Computed values

Formula, Space group, Functional, Minimum optical phonon frequency ω_min at the Γ point (imaginary modes negative) [cm-1]
Ti6CN2O3, No. 12, MACE-MPA-0 (machine-learned potential), 145.4